Simulation summary

Calculations on monoclinic Al2NbO8Ta in Cm with GGA-PBE (remark: doubtful: it includes the strain energy of another functional's geometry) yield a mixing enthalpy with respect to Cmc21 AlTaO4 and Cmc21 AlNbO4 of 1.380 meV atom⁻¹.